DFT results

CdSnO3 (space group C2/m, #12), +2.4% biaxial strain parallel to (100) | PBEsol | energy relative to the unstrained structure 6.244 meV atom⁻¹ | ⟨σ_∥⟩ (tension positive) 3.098 GPa
Hf3VO8 (space group Amm2, #38), cell parameters taken from Hf3SnO8 | PBE | total magnetic moment per atom 0.08 μB/atom
VHf2NbO8 (space group I-4), on the lattice of AlHf2NbO8 | r2SCAN | average nearest-neighbor distance 1.942 Å | mean distance d_avg of the 4 nearest atoms from the V site 1.934 Å
Ir2Cu3Al3 (space group P-6m2, #187), under 2 GPa | PET-OMAD-S (machine-learned potential) | cell volume per atom 14.1 Å^3/atom
Zn4SSe2Te (space group P3m1, #156) | PBEsol+D3(BJ) | directionally averaged hole effective mass (harmonic mean) 0.270 m_e
Ta2Nb4C3 (space group C2/m), C2/m order with 39% unlike pairs | LDA | electronic DOS in a window of about ±0.2 eV centered on the Fermi energy 0.391 states/eV per atom | energy measured from that of the C2/m ordering with an unlike-pair fraction of 50% 0.592 meV atom⁻¹
TaVF (space group Cm), +3% biaxial strain in the (001) plane, other dimensions held | LDA (remark: doubtful) | energy relative to the unstrained structure 23.01 meV atom⁻¹
TlBr, nanosheet | PBEsol | lowest ω_opt(Γ) (< 0 if imaginary) 22.68 cm^-1
Ga4As3Bi (space group Pmm2, #25), under 2 GPa | PBEsol | electronic DOS in a window of about ±0.2 eV centered on the Fermi energy 0.017 states/eV per atom
zinc-blende AlN, -2% biaxial strain parallel to (111) | r2SCAN | lowest ω_opt(Γ) (< 0 if imaginary) 684.2 cm^-1
Fe2P-type Ni2P, uniaxial strain ε = -1.2% along [0001] | MACE-MPA-0 (machine-learned potential) | energy relative to the unstrained structure 0.570 meV atom⁻¹ | uniaxial tensile stress (negative in compression) -1.340 GPa
SrAl2ZrO6 (space group R32, #155) | HSE06@PBE | computed minimum direct energy gap 5.527 eV
ZrSnTe4 (space group P-4m2, #115) | PBE | electronic DOS in a window of about ±0.2 eV centered on the Fermi energy 0.564 states/eV per atom
Zr7V (space group P-6m2) | PBEsol | total magnetic moment per atom 0.17 μB/atom
TlCu2Br3 (space group Cmcm, #63), cell parameters taken from CsCu2Br3 | PBEsol | directionally averaged hole effective mass (harmonic mean) 2.181 m_e
MnP-type NiSi (space group Pnma) | LDA | enthalpy of formation -0.55 eV/atom [expt.: formation enthalpy = -20.6 kcal/mol (298 K)]
Ti4CN (space group I-4m2, #119), uniaxial strain ε = -1% along [100] | GFN1-xTB (tight binding) | energy relative to the unstrained structure 0.631 meV atom⁻¹ | uniaxial tensile stress (negative in compression) -1.775 GPa
PbHgSe2 (space group P-4m2, #115) | PET-OMAD-S (machine-learned potential) | cell volume per atom 33.5 Å^3/atom
MgCdZn2S4 (space group Pm), +3% biaxial strain in the (001) plane, other dimensions held | HSE06@PBE | computed E_gap 2.68 eV
ScNbTe3 (space group R-3, #148) | PET-OMAD-S (machine-learned potential) | enthalpy of formation -0.75 eV/atom
VTaWC3 (space group P3m1) | SevenNet-l3i5 (machine-learned potential) | cell volume per atom 10.3 Å^3/atom
wurtzite AlP (space group P63mc, #186) | GFN1-xTB (tight binding) | c44 30.41 GPa | ν_VRH 0.271 | calculated Vickers hardness (empirical relation) 5.563 GPa | v_L (polycrystal) 7.236 km s⁻¹ | transverse acoustic velocity v_T in polycrystalline form 4.058 km s⁻¹ | elastic Debye temperature θ_D 483.5 K [expt.: AlP (F-43m): microindentation hardness = 5.5 GPa, Debye temperature = 687 K (300 K)]
Nb3CN2 (space group P-3m1, #164), +1.2% biaxial strain parallel to (0001) | PBE | electronic DOS in a window of about ±0.2 eV centered on the Fermi energy 0.469 states/eV per atom
Ca3Zn2O5 (space group R-3m, #166) | rigid-ion Morse (force field) (remark: without LO-TO splitting) | highest optical phonon frequency at Γ 667 cm^-1